First-principles data

Within r2SCAN meta-GGA, Ga3RuBa (Pm-3m, cubic) is found to have a magnetization M of 0.00 μ_B/atom. TlLiSe (P4/nmm, tetragonal) was studied in HSE06 with spin-orbit coupling, where its calculated VBM–CBM gap equals 1.16 eV. RuMgLa (Cmce, orthorhombic) was studied in r2SCAN meta-GGA, where its magnetization M equals 0.00 μ_B/atom. Within DFT-LDA, a CdRh2La2(301) slab (P4/mbm, tetragonal) is found to have a surface energy σ of 1.07 J/m^2. Within r2SCAN meta-GGA, BaSr2(PO4)2 (R-3m) is found to have a separation between the STH level and the top of the valence band of 2.33 eV and an EST(h⁺) of 0.90 eV. Within r2SCAN meta-GGA, an Al2Co(110) slab (Fd-3m, cubic) (slab: large) is found to have an oxygen adsorption energy calculated with the r²SCAN functional of -1.606 eV. BaAg2O2 (I41/amd) was studied in QSGW with the vertex, where its quasiparticle band gap from QSGW including vertex corrections equals 3.92 eV and its minimum vertical gap Eg,dir at the vertex-corrected QSGW level equals 3.92 eV. Within an estimate of Ce³⁺'s light (r2SCAN+U ΔSCF and a learned potential's force constants, scaled to measurement), Ga2Ba4NaB8O18Br3 (P4_2nm, tetragonal) is found to have an estimated Ce³⁺ 5d–4f photoluminescence (PL) energy of 3.51 eV. Hg2SiO4 (Fddd, orthorhombic) was studied in r2SCAN+D4, where its mean atomic volume equals 14.0 Å3/atom. Within r2SCAN meta-GGA, a neutral magnesium monovacancy (V_{Mg}) in Mg5SeS4 (I4/mmm, tetragonal) is found to have a ΔM_tot per vacancy of 0.00 μB. Within r2SCAN meta-GGA, the (103) surface of BaPtGe3 (I4mm) is found to have a surface energy σ of 0.81 J/m^2. The silver interstitial (Ag_{i}) in Cd5TeSe4 (P3m1, trigonal) was studied in the study of a defect (r2SCAN+rVV10, against HSE06's band edges), where its defect formation energy at mid-gap under the most favorable growth conditions equals 0.80 eV and its interstitial formation energy at mid-gap (elemental reference) equals 0.80 eV. Within r2SCAN meta-GGA, Th4Ce3O14 (C2/m, monoclinic) is found to have an E_f of -3.98 eV per atom. Within r2SCAN+rVV10, the (201) surface of Zn2Sn2As3P (C2) is found to have a surface energy σ of 0.92 J/m^2. Within HSE06 hybrid DFT, Zn3HgTe4 (Pmn2_1, orthorhombic) is found to have a calculated VBM–CBM gap of 1.65 eV. Within r2SCANh, Lu15LaO16Se8 (Cm, monoclinic) is found to have a bandgap calculated with spin–orbit coupling (SOC) of 2.92 eV, a calculated density of 9.20 g/cc and an energy above the convex hull of competing phases of 14 meV/atom. SnTi3O8 (P-42_1m, tetragonal) was studied in r2SCAN meta-GGA, where its E_f equals -2.93 eV per atom. Zn16Mg16SeS31 (Imm2, orthorhombic) was studied in r2SCANh, where its E_f equals -1.33 eV per atom. Within r2SCAN meta-GGA, a strontium indium oxide(100) slab (Pnma, orthorhombic) is found to have a surface energy σ of 1.19 J/m^2. GaK3Se3 (P2_1/c, monoclinic) was studied in r2SCAN+rVV10, where its magnetization M equals 0.00 μ_B/atom. Within the study of a defect (r2SCAN, against HSE06's band edges), the sodium interstitial (Na_{i}) in perovskite barium zirconium trisulfide (Pnma, orthorhombic) is found to have a defect formation energy at mid-gap under the most favorable growth conditions of 0.34 eV and a formation energy of interstitial Na at mid-gap, referenced to elemental Na of -0.90 eV. Within r2SCAN+U, double perovskite barium manganese tungstate (gap: HSE06, wavelength: 589, thickness: 500) is found to have a calculated Kane energy EP of the lowest direct interband transition of 0.00 eV. UNa2GeO6 (P2_1/m, monoclinic) was studied in HSE06 hybrid DFT, where its calculated VBM–CBM gap equals 4.08 eV. Bi2SeS2 (Pnma, orthorhombic) was studied in the study of doping limits (r2SCAN+rVV10, against HSE06's band edges), where its p-type pinning energy relative to the VBM equals 0.38 eV and its EC − EF at the n-type doping limit equals 0.098 eV.